NaNbSe<sub>2</sub> (P6<sub>3</sub>/mmc) was studied in DFT-r2SCAN, where its minimum Nb–Se interatomic distance equals 2.63 Å and its minimum Na–Se interatomic distance equals 2.92 Å.

Hg<sub>2</sub>WO<sub>4</sub> (C2/c) was studied in r²SCAN+rVV10, where its mean vibrational wavenumber of the Hg sublattice equals 83 cm⁻¹, its mean vibrational wavenumber of the W sublattice equals 194 cm⁻¹ and its mean vibrational wavenumber of the O sublattice equals 446 cm⁻¹.

La<sub>3</sub>AgSiS<sub>7</sub> (P6<sub>3</sub>) was studied in DFT-r2SCAN, where its Kurtz–Perry effective second-harmonic generation coefficient d<sub>KP</sub> equals 2.45 pm/V, its d<sub>max</sub> for E(2ω) ∥ E(ω) equals 2.90 pm/V and its Miller δ equals 0.015 pm/V.

Ca3Cu2O5 (Immm) (at 600 K) was studied in DFT-r2SCAN, where its lattice thermal conductivity (k<sub>L</sub>) equals 3.9 W/(m K), its isotopically pure lattice thermal conductivity equals 3.9 W/(m K), its lattice thermal conductivity at a grain size of 100 nm equals 3.4 W/(m K), its lattice thermal diffusivity α<sub>L</sub> equals 1.2 mm²/s, its ρc_v equals 3.25 MJ/(m³ K) and its heat-capacity-weighted anharmonic linewidth-to-frequency ratio in percent equals 5.8.

Within DFT-r2SCAN, MgTeO4 (P21/c) (at 300 K) is found to have a percentage ratio of third-order to harmonic forces under classical thermal sampling of 13, a four-phonon percentage of the total scattering rate of heat-carrying phonons of 3 and a percentage of κ<sub>lat</sub> carried by phonon coherences of 1.

BaAlF5 (P212121) was studied in DFT-r2SCAN, where its Ba root mean square displacement (1D RMSD) at 0 K equals 0.038 Å, its Al root mean square displacement (1D RMSD) at 0 K equals 0.045 Å and its F root mean square displacement (1D RMSD) at 0 K equals 0.063 Å.

Within r²SCAN+rVV10, YSbSe<sub>3</sub> (P2<sub>1</sub>/m) is found to have a mean vibrational wavenumber of the Y sublattice of 139 cm⁻¹, a mean vibrational wavenumber of the Sb sublattice of 108 cm⁻¹ and a mean vibrational wavenumber of the Se sublattice of 130 cm⁻¹.

Within r²SCAN+rVV10, Sn2Sb2Te5 (P-3m1) is found to have an E above hull of 2 meV/atom, a cohesive energy of 2.98 eV/atom, a volumetric mass density of 6.39 g cm⁻³ and a spin-orbit-corrected formation energy per atom of -0.188 eV/atom.

scheelite-type YVO<sub>4</sub> (I4<sub>1</sub>/a) was studied in DFT-r2SCAN, where its linear strain along a (%) per 1% increase in volume equals 0.29 and its linear strain along c (%) per 1% increase in volume equals 0.42.

Within PBEsol + spin-orbit coupling, SrAuAl (P2<sub>1</sub>3) is found to have an unscreened plasma frequency of 2.2 eV, a Fermi velocity v<sub>F</sub> (rms) of 0.44 ×10⁶ m/s, a logarithmic average phonon frequency ω<sub>log</sub> of 9.2 meV, a ħω̄_2 of 16 meV, a λ⟨ω²⟩ of 50 meV² and a phonon energy at which the cumulative electron-phonon coupling λ(ω) reaches half its total of 9.2 meV.

Within DFT-r2SCAN, ordered ZnSe<sub>0.2</sub>S<sub>0.8</sub> (P3m1) (remark: signs depend on the cell's orientation) is found to have a linear electrooptic coefficient r33 (ionic term) of 0.35 pm/V, a linear electrooptic coefficient r13 (ionic term) of -0.30 pm/V, a linear electrooptic coefficient r51 (ionic term) of -0.27 pm/V and a linear electrooptic coefficient r22 (ionic term) of -0.03 pm/V.

Within DFT-r2SCAN, Y<sub>3</sub>AuS<sub>6</sub> (P-1) (absolute temperature 300 K) is found to have a single-grain lattice thermal conductivity κ<sub>l</sub> (a axis, 100 nm grain) of 2.3 W/(m K), an intragranular κ<sub>lat</sub> along the b axis (grain size 100 nm) of 2.8 W/(m K) and a lattice thermal conductivity κ<sub>L</sub> of an individual 100 nm crystallite along the c axis of 2.0 W/(m K).